Computed values

| Formula | Case | Theory | Remark | Areal density of contacts from the film's O to the electrode's Ru [per nm²] | Shortest length of contacts from the film's O to the electrode's Ru [Å] | Mean length of contacts from the film's O to the electrode's Ru [Å] | Areal density of contacts from the film's Zr to the electrode's O [per nm²] | Shortest length of contacts from the film's Zr to the electrode's O [Å] | Mean length of contacts from the film's Zr to the electrode's O [Å] |
|---|---|---|---|---|---|---|---|---|---|
| short-circuited RuO2(100)/Hf0.5Zr0.5O2(001)/RuO2(100) capacitor with a polar Pca2_1 film and O-terminated electrodes | 8 cation planes thick, ordered alloy, rutile RuO2 strained to fit the film, abrupt single-domain model, polarization counted from cubic fluorite, with 1 O removed for each outermost cation at its top interface, polarized away from the top interface, at the interface that the polarization points toward | r2SCAN+rVV10 | not checked against measurements; an electrode reconstructed; the film reconstructed here | 7.6 | 1.87 | 2.03 | 6.3 | 2.01 | 2.13 |